Within RPBE//rev-vdW-DF2, ZnCl<sub>2</sub> on the (0001) surface of ruthenium precovered with 15.7 zinc atoms per nm² (slab cell with a surface area of 1.02 nm²) (remark: the same calculation in rev-vdW-DF2 missed its lab check on clean surfaces) is found to have an E<sub>ads</sub> (negative if bound) of -0.13 eV.
Within RPBE//rev-vdW-DF2, IrCl(CO)<sub>3</sub> on the (111) surface of iridium precovered with 6.8 chlorine atoms per nm² (slab cell with a surface area of 1.03 nm²) (remark: the same calculation in rev-vdW-DF2 missed its lab check on clean surfaces) is found to have an E<sub>ads</sub> (negative if bound) of 0.68 eV.